DFT results

* Tm2RuZn3 in No. 166: r2SCAN meta-GGA coherence length ξ of the defect-free superconductor calculated with the r2SCAN functional 1773 nm, r2SCAN London penetration depth λ_L in the clean limit 49 nm, λ⟨ω²⟩ (r2SCAN) 80 meV², α²F-weighted log-average phonon energy from r2SCAN 11.8 meV
* Mg2In2Se5 in No. 164: Boltzmann equation in r²SCAN+rVV10 coherence fraction κ_C/(κ_P + κ_C) at 300 K from r2SCAN BTE calculations 3.58 %, mean fractional phonon linewidth ⟨Γ/ω⟩ at T = 300 K from vdW-corrected r²SCAN 3.5 %
* BeCdSn2P4 in I-4: full matrix elements in PBEsol, on HSE06's bands hole mobility calculated with full matrix elements 360 cm²/(V s)
* (2 1 1)-oriented MgHgGe2P4 surface in No. 82: r²SCAN+rVV10 surface energy γ 0.89 J m⁻²
* Ba2MnTeO6 in No. 225: r²SCAN+U theoretical density 6.58 g/cm^3, decomposition energy (negative if stable) -52 meV atom⁻¹
* LaMg4Cu in P-62m: r²SCAN, with independent particles extinction coefficient κ of the film at a wavelength of 193 nm 1.68, n (film, λ = 193 nm) 0.44
* Mo2BC in No. 63: r2SCAN meta-GGA theoretical density 8.59 g/cm^3, decomposition energy (negative if stable) 62 meV atom⁻¹, density of states at the Fermi level 0.36 per eV per atom [experiment: density = 8.74 g/cm³ (from unit cell)]
* CuMgInTe3 in No. 8: r2SCAN meta-GGA E_form -0.57 eV per atom
* SrY2O4 in Pnma, gap: HSE06, wavelength: 589, thickness: 500: r2SCAN meta-GGA computed Kane parameter E_p for the transition across the lowest direct bandgap 0.00 eV
* Mn3O5(OH) in Cm, (010) surface: r2SCAN meta-GGA surface energy γ 1.68 J m⁻²
* CuIn3P2S2 in Fmm2, temperature: 300: derived from AMSET without the carriers' screening of phonons (r²SCAN's bands fitted to HSE06's, with spin-orbit coupling), and from the phonons' Boltzmann equation (r²SCAN) peak n-type ZT at 600 K with the lattice thermal conductivity scaled from 300 K 0.0956
* brownmillerite Ba2In2O5, temperature: 300, mass of: O, mass: 64.0: Boltzmann equation in r²SCAN, with O's mass set to 64 relative coherence contribution to the lattice thermal conductivity at 300 K (BTE, r2SCAN, one element's mass changed) 19.89 %, four-phonon contribution to the total scattering rate of heat-carrying phonons at 300 K with one element's mass modified (BTE, r2SCAN) 10.9 %, phonon mean free path at 50% cumulative lattice thermal conductivity at 300 K (BTE, r2SCAN, one element's mass changed) 18.3 nm, lattice thermal conductivity along the a axis at 300 K from the Boltzmann transport equation in r2SCAN with the atomic mass of one element changed 1.94 W m-1 K-1, κ_L along b at 300 K (r2SCAN, phonon BTE, modified mass for one element) 2.10 W m-1 K-1, phonon thermal conductivity in the c direction at 300 K from the BTE with r2SCAN force constants and one element assigned a different mass 2.14 W m-1 K-1